Y$_{2}$ScRu (Imm2), 99Ru Mössbauer spectroscopy by r²SCAN => Ru IS vs. Ru metal 0.01 mm/s, Ru quadrupole interaction eQV_zz -0.67 mm/s, electric field gradient V$_{zz}$ at Ru -8.64 ×10²¹ V/m², Ru-site field-gradient asymmetry parameter 0.90
PrRu₂B₂ (praseodymium ruthenium boride) (Fddd, orthorhombic), Mössbauer hyperfine parameters of 99Ru by r²SCAN => Ru IS vs. Ru metal 0.00 mm/s, Ru quadrupole interaction eQV_zz 0.95 mm/s, electric field gradient V$_{zz}$ at Ru 12.2 ×10²¹ V/m², Ru-site field-gradient asymmetry parameter 0.56
WMnRu2 (Fm-3m), 99Ru Mössbauer spectrum by r²SCAN => Ru IS vs. Ru metal -0.11 mm/s, Ru quadrupole interaction eQV_zz 0.00 mm/s
Ta6Mn5Ru (Immm), 99Ru Mössbauer spectrum by r²SCAN => Ru IS vs. Ru metal 0.16 mm/s, Ru quadrupole interaction eQV_zz 0.08 mm/s, electric field gradient V$_{zz}$ at Ru 0.97 ×10²¹ V/m², Ru-site field-gradient asymmetry parameter 0.82
LaRuRhGa$_{2}$ (I-4m2), 99Ru Mössbauer spectroscopy by r²SCAN => Ru IS vs. Ru metal -0.38 mm/s, Ru quadrupole interaction eQV_zz 0.56 mm/s, electric field gradient V$_{zz}$ at Ru 7.28 ×10²¹ V/m², Ru-site field-gradient asymmetry parameter 0.00
La$_{4}$RuZn$_{2}$ (C2/m), 99Ru Mössbauer spectroscopy by r²SCAN => Ru IS vs. Ru metal 0.25 mm/s, Ru quadrupole interaction eQV_zz 1.02 mm/s, electric field gradient V$_{zz}$ at Ru 13.2 ×10²¹ V/m², Ru-site field-gradient asymmetry parameter 0.71
Sc8Ru2Au (Imm2), 99Ru Mössbauer spectrum by r²SCAN => Ru IS vs. Ru metal 0.18 mm/s, Ru quadrupole interaction eQV_zz 0.76 mm/s, electric field gradient V$_{zz}$ at Ru 9.86 ×10²¹ V/m², Ru-site field-gradient asymmetry parameter 0.17
Nb$_{6}$CrRu (I4/mmm), 99Ru Mössbauer spectroscopy by r²SCAN => Ru IS vs. Ru metal 0.14 mm/s, Ru quadrupole interaction eQV_zz -0.18 mm/s, electric field gradient V$_{zz}$ at Ru -2.31 ×10²¹ V/m², Ru-site field-gradient asymmetry parameter 0.00
BiGaRuO$_{6}$ (P4$_{2}$nm), 99Ru Mössbauer spectroscopy by r²SCAN => Ru IS vs. Ru metal -0.13 mm/s, Ru quadrupole interaction eQV_zz 1.04 mm/s, electric field gradient V$_{zz}$ at Ru 13.4 ×10²¹ V/m², Ru-site field-gradient asymmetry parameter 0.03
Ti$_{3}$RuTe$_{6}$ (R-3), 99Ru Mössbauer spectroscopy by r²SCAN => Ru IS vs. Ru metal -0.78 mm/s, Ru quadrupole interaction eQV_zz 0.05 mm/s, electric field gradient V$_{zz}$ at Ru 0.70 ×10²¹ V/m², Ru-site field-gradient asymmetry parameter 0.00
Y2CoRuGa (Imm2), 99Ru Mössbauer spectrum by r²SCAN => Ru IS vs. Ru metal 0.04 mm/s, Ru quadrupole interaction eQV_zz 0.64 mm/s, electric field gradient V$_{zz}$ at Ru 8.28 ×10²¹ V/m², Ru-site field-gradient asymmetry parameter 0.67
Hf$_{6}$RuZn$_{5}$ (Cmmm), 99Ru Mössbauer spectroscopy by r²SCAN => Ru IS vs. Ru metal 0.14 mm/s, Ru quadrupole interaction eQV_zz 0.17 mm/s, electric field gradient V$_{zz}$ at Ru 2.17 ×10²¹ V/m², Ru-site field-gradient asymmetry parameter 0.01
RuIrZnGe (F-43m), 99Ru Mössbauer spectroscopy by r²SCAN => Ru IS vs. Ru metal -0.69 mm/s, Ru quadrupole interaction eQV_zz 0.00 mm/s
TaRuIrPt (Pmmm), 99Ru Mössbauer spectroscopy by r²SCAN => Ru IS vs. Ru metal -0.20 mm/s, Ru quadrupole interaction eQV_zz -0.17 mm/s, electric field gradient V$_{zz}$ at Ru -2.23 ×10²¹ V/m², Ru-site field-gradient asymmetry parameter 0.92
Mg2RuSn (P63/mmc), 99Ru Mössbauer spectrum by r²SCAN => Ru IS vs. Ru metal -0.39 mm/s, Ru quadrupole interaction eQV_zz -0.08 mm/s, electric field gradient V$_{zz}$ at Ru -1.00 ×10²¹ V/m², Ru-site field-gradient asymmetry parameter 0.00
Y8RuAg2 (C2/m), 99Ru Mössbauer spectrum by r²SCAN => Ru IS vs. Ru metal 0.08 mm/s, Ru quadrupole interaction eQV_zz -0.53 mm/s, electric field gradient V$_{zz}$ at Ru -6.88 ×10²¹ V/m², Ru-site field-gradient asymmetry parameter 0.30
TiRuIrPt (Pmmm), 99Ru Mössbauer spectroscopy by r²SCAN => Ru IS vs. Ru metal -0.15 mm/s, Ru quadrupole interaction eQV_zz -0.08 mm/s, electric field gradient V$_{zz}$ at Ru -1.04 ×10²¹ V/m², Ru-site field-gradient asymmetry parameter 0.88
RuPdZnAl (F-43m), 99Ru Mössbauer spectroscopy by r²SCAN => Ru IS vs. Ru metal -0.61 mm/s, Ru quadrupole interaction eQV_zz 0.00 mm/s
CoRuRh$_{2}$ (Pmmm), 99Ru Mössbauer spectroscopy by r²SCAN => Ru IS vs. Ru metal -0.03 mm/s, Ru quadrupole interaction eQV_zz 0.10 mm/s, electric field gradient V$_{zz}$ at Ru 1.29 ×10²¹ V/m², Ru-site field-gradient asymmetry parameter 0.32
C$_{16}$H$_{16}$NO$_{2}$Ru (P-1), 99Ru Mössbauer spectroscopy by r2SCAN+rVV10 => Ru IS vs. Ru metal -0.29 mm/s, Ru quadrupole interaction eQV_zz 0.84 mm/s, electric field gradient V$_{zz}$ at Ru 10.9 ×10²¹ V/m², Ru-site field-gradient asymmetry parameter 0.76
RbRuH$_{2}$Cl$_{8}$ (P-1), 99Ru Mössbauer spectroscopy by r2SCAN+rVV10 => Ru IS vs. Ru metal -0.15 mm/s, Ru quadrupole interaction eQV_zz -0.28 mm/s, electric field gradient V$_{zz}$ at Ru -3.60 ×10²¹ V/m², Ru-site field-gradient asymmetry parameter 0.48
Sr₂NiRuO₆ (strontium nickel ruthenium oxide) (Fm3̄m, cubic), Mössbauer hyperfine parameters of 99Ru by r²SCAN => Ru IS vs. Ru metal 0.26 mm/s, Ru quadrupole interaction eQV_zz 0.00 mm/s
TbRuAsO (P4/nmm), 99Ru Mössbauer spectroscopy by r²SCAN => Ru IS vs. Ru metal -0.47 mm/s, Ru quadrupole interaction eQV_zz 0.37 mm/s, electric field gradient V$_{zz}$ at Ru 4.78 ×10²¹ V/m², Ru-site field-gradient asymmetry parameter 0.00
BaRuIn3 (Pm-3m), 99Ru Mössbauer spectrum by r²SCAN => Ru IS vs. Ru metal -0.46 mm/s, Ru quadrupole interaction eQV_zz 0.00 mm/s
LaCrRuO$_{6}$ (P-1), 99Ru Mössbauer spectroscopy by r²SCAN => Ru IS vs. Ru metal 0.05 mm/s, Ru quadrupole interaction eQV_zz 0.48 mm/s, electric field gradient V$_{zz}$ at Ru 6.19 ×10²¹ V/m², Ru-site field-gradient asymmetry parameter 0.34
Ca$_{3}$RuIn$_{3}$Sn$_{2}$ (P-62m), 99Ru Mössbauer spectroscopy by r²SCAN => Ru IS vs. Ru metal -0.48 mm/s, Ru quadrupole interaction eQV_zz 0.07 mm/s, electric field gradient V$_{zz}$ at Ru 0.92 ×10²¹ V/m², Ru-site field-gradient asymmetry parameter 0.02
RuRh$_{2}$Ga$_{4}$ (I4/mmm), 99Ru Mössbauer spectroscopy by r²SCAN => Ru IS vs. Ru metal -0.56 mm/s, Ru quadrupole interaction eQV_zz -0.22 mm/s, electric field gradient V$_{zz}$ at Ru -2.88 ×10²¹ V/m², Ru-site field-gradient asymmetry parameter 0.00
Sc$_{4}$NiRu$_{2}$In (R-3m), 99Ru Mössbauer spectroscopy by r²SCAN => Ru IS vs. Ru metal 0.01 mm/s, Ru quadrupole interaction eQV_zz -0.08 mm/s, electric field gradient V$_{zz}$ at Ru -1.00 ×10²¹ V/m², Ru-site field-gradient asymmetry parameter 0.00
Na₄NiRuO₆ (sodium nickel ruthenium oxide) (C2, monoclinic), Mössbauer hyperfine parameters of 99Ru by r²SCAN => Ru IS vs. Ru metal 0.06 mm/s, Ru quadrupole interaction eQV_zz 0.24 mm/s, electric field gradient V$_{zz}$ at Ru 3.06 ×10²¹ V/m², Ru-site field-gradient asymmetry parameter 0.66
ErRu2Ge2 (I4/mmm), 99Ru Mössbauer spectrum by r²SCAN => Ru IS vs. Ru metal -0.45 mm/s, Ru quadrupole interaction eQV_zz 0.35 mm/s, electric field gradient V$_{zz}$ at Ru 4.49 ×10²¹ V/m², Ru-site field-gradient asymmetry parameter 0.00
Ta$_{2}$Nb$_{3}$Ru (Cmmm), 99Ru Mössbauer spectroscopy by r²SCAN => Ru IS vs. Ru metal 0.03 mm/s, Ru quadrupole interaction eQV_zz -0.25 mm/s, electric field gradient V$_{zz}$ at Ru -3.26 ×10²¹ V/m², Ru-site field-gradient asymmetry parameter 0.48
TaMn$_{4}$Ru (F-43m), 99Ru Mössbauer spectroscopy by r²SCAN => Ru IS vs. Ru metal -0.18 mm/s, Ru quadrupole interaction eQV_zz 0.08 mm/s, electric field gradient V$_{zz}$ at Ru 1.09 ×10²¹ V/m², Ru-site field-gradient asymmetry parameter 0.20